When dissociative electron ionisation of an isolated Ni(CO)<sub>3</sub>(PF<sub>3</sub>) molecule into Ni(CO)<sub>2</sub>(PF<sub>3</sub>)⁺, neutral CO and 2 outgoing electrons is calculated with ωB97M-V//ωB97X-D3(BJ) (remark: not checked against measurements; far from the other functionals; the double hybrid and the other functionals disagree), the thermochemical onset at 0 K is 8.75 eV.

When the gas-phase dissociative ionization e⁻ + InHEt → InEt + H⁺ + 2 e⁻ is calculated with CCSD(T)//ωB97X-D3(BJ) (remark: not checked against measurements), the thermochemical onset at 0 K is 14.98 eV.

When Co_6 on clean β-Si<sub>3</sub>N<sub>4</sub>(0001) (lowest-energy structure found, unreacted with the surface) is calculated with r2SCAN+rVV10 (remark: this method missed its lab check; the surface is metastable, as it has a lower form), the cluster binding energy per atom vs. separated adatoms on the surface (positive = bound) is -0.14 eV, the energy released per atom on forming the adsorbed cluster from free gas-phase atoms (positive if exothermic) is 4.46 eV, the dissociation energy into adsorbed 4-atom and 2-atom clusters is -0.31 eV and the dissociation energy into adsorbed 3-atom and 3-atom clusters is -0.54 eV.

When the reaction C2H3O2* + H2 → AcOH + H* at a full inhibitor layer of acetic acid (bound by AcOH + OH* → C2H3O2* + H2O; 5.7 per nm²) on wurtzite CoO(0001) with 5.7 bridging OH per nm² (a model of native cobalt oxide) (1.40 nm² periodic slab, gas held at 10 Pa) is calculated with transition-state theory on HSE06-D3(BJ)//r2SCAN+rVV10 (remark: r2SCAN+rVV10 missed its lab check on layers' densities and losses; a higher saddle may lie on the way; the saddle may be that of another motion; the top comes before the co-reactant splits), the Arrhenius activation energy for reaction from the adsorbed state (250 °C) is 0.97 eV, the common logarithm of the forward reaction rate coefficient (per second, from the adsorbed state) at 250 °C is 2.6, the log10 k<sub>r</sub> (reverse reaction, k<sub>r</sub> in s⁻¹) at 250 °C is 10.4 and the log10 of the reaction probability per surface collision at 250 °C is -17.3.

We ran LC-ωPBE-D3(BJ)/SMD//B3LYP-D4 on the solution-phase reaction H<sub>3</sub>PO<sub>4</sub> + SiF(OH)<sub>3</sub> → HF + Si(OH)<sub>3</sub>(OP(O)(OH)<sub>2</sub>) with water as the solvent (in pure water, 1 M undissociated molecules, continuum solvation only) (remark: checked against only a few measurements; the continuum hydrates HF too weakly) and found that its Gibbs free energy of reaction at 25 °C is 38.6 kJ mol⁻¹.

We ran HSE06 on r2SCAN geometries on an In atom (bonded to 5 O and 1 H; to 6 O without the defect; 1.98 Å from the defect) at an O vacancy holding one H (charge +1; as H on metal; the missing O was bonded to 3 In and 1 Ga; nearest metals In at 2.2 Å, Ga at 2.3 Å, In at 2.3 Å, In at 2.7 Å and Ga at 3.6 Å) in InGaZnO<sub>4</sub> in the amorphous state (remark: such values missed their lab check, which had only other elements; a learned potential made the glass) and found that its ¹¹⁵In C_Q is 203 MHz.

We ran ωB97M-V/SMD//B3LYP-D4 on the first transition state in the aqueous cleavage of the Sn-O bond of Sn(OH)3-OZn(OH)(H2O)2 (a cluster model of an oxide of In, Ga, Zn or Sn, such as IGZO or ITO) by F⁻ (3 further explicit waters, etchant at 1 mol/L, a path on which the metal first binds the new group; at this point: Sn-F forms) and found that its Sn-O Wiberg bond order (bond to the leaving group) is 0.47, its q<sub>IAO</sub>(central Sn) is 1.95 e, its leaving O atom charge (IAO) is -0.98 e and its Wiberg bond order (WBO) of the forming tin–fluorine bond is 0.06.

When the oxygen–vacancy pair in diamond (carbon) (q = -1, S = 3/2, approximate Cs symmetry) is calculated with DD-PBE0 on HSE06 geometries (remark: such values missed their lab check; the ground state is unsure; not corrected for spin contamination), the electron spin dipole-dipole part of the fine-structure parameter D is -1228 MHz and the magnitude of the zero-field splitting parameter E (spin-spin contribution only) is 239 MHz.

We ran r2SCAN-D4//rev-vdW-DF2 on the sublimation 1/2 Ga2(mmp)2(Me)4(s) → GaC7H17O2(g) (molecular crystal, space group P21/c, 2 formula units per primitive cell, hypothetical packing copied from the In analogue) (remark: the same calculation in rev-vdW-DF2 missed its lab check on differences between like compounds) and found that its static sublimation energy without vibrational contributions is 127.8 kJ mol⁻¹ and its latent heat of sublimation at 298 K is 121.5 kJ mol⁻¹.

When La–Ti co-doped polar o-phase HfO<sub>2</sub> (Pca2_1) with La on 12.5% and Ti on 6.25% of cation sites, compensated by vacancies on 3.12% of O sites (cell and ions relaxed to zero stress, single Hf<sub>26</sub>La<sub>4</sub>Ti<sub>2</sub>O<sub>62</sub> SQS cell) is calculated with r2SCAN+rVV10 (remark: not checked against measurements; the polar phase is strongly distorted), the a-axis lattice constant is 5.278 Å, the b-axis lattice parameter is 5.115 Å and the lattice parameter c is 5.108 Å.

When the reaction MoO2Br2 → MoO2Br* + Br* on hydroxylated m-ZrO<sub>2</sub>(-111), bridging OH coverage 4.5 nm⁻² (1.33 nm² periodic slab, gas held at 10 Pa) is calculated with transition-state theory on r2SCAN+rVV10 (remark: this method missed its lab check on sticking probabilities; an approximate top, which may be no true saddle; an unconfirmed saddle; includes a rearrangement of the surface; the adsorbed molecule has a nearly broken bond; the product can fall back, so it assumes a further step that takes 1 s; with estimated vibrations), the base-10 logarithm of the per-site net rate in s⁻¹ at 150 °C, assuming no competing reactions is -0.6, the base-10 logarithm of the per-site net rate in s⁻¹ at 250 °C, assuming no competing reactions is -0.6, the base-10 logarithm of the per-site net rate in s⁻¹ at 350 °C, assuming no competing reactions is -0.5 and the base-10 logarithm of the per-site net rate in s⁻¹ at 450 °C, assuming no competing reactions is -0.5.

When an extra Li atom in densified amorphous SiO<sub>2</sub> (charge state 0, averaged over the lowest-energy site in each cell) is calculated with HSE06 on r2SCAN geometries (remark: not checked against measurements; the glass is a bond-switching model; charge or spin leaves the guest in some cells), the solution energy relative to an isolated Li atom is -1.21 eV.

We ran r2SCAN on HSE06 geometries on a silicon-for-aluminum substitution in aluminum nitride (charge 0, spin 1/2, about Cs symmetry, nucleus: N with 1 Si at 1.81 Å and 3 Al at 1.90 to 1.92 Å, 1.81 Å from the atom with the most spin) (remark: this charge is never the stable one; in a test radical the isotropic part was over 25% off the all-electron value) and found that its ¹⁴N isotropic hyperfine coupling constant is 38.4 MHz and its dipolar hyperfine coupling T of ¹⁴N (A∥ = A<sub>iso</sub> + 2T) is 1.36 MHz.

When the reaction RuO4 → RuO3* + O* on bare tetragonal W2N(001), of the β-Mo2N type (A = 1.46 nm² per cell) is calculated with optB88-vdW//r2SCAN+rVV10 (remark: not checked against measurements; a structure isn't fully relaxed; its electronic state is in doubt; other bonds change too; the product is barely a minimum; the slab has a lower form), the reaction energy from the separated reactants to the adsorbed products is -9.40 eV.

When the (110) surface of Al3Ta (I4/mmm) (outer planes as cut: Al2/AlTa/Al2/AlTa at depths of 0.0/1.4/2.7/4.1 Å, axes: 3.8 × 3.8 × 8.6 Å) is calculated with optB88-vdW//rev-vdW-DF2 (remark: not checked against measurements), the surface energy γ (at mid-range chemical potentials) is 1.25 J/m^2.

When Pd_4/GaN(10-10) (clean surface) (unreacted with the surface) is calculated with r2SCAN+rVV10 (remark: this method missed its lab check), the energy of the heaped or upright form less the flat-lying form is 0.21 eV.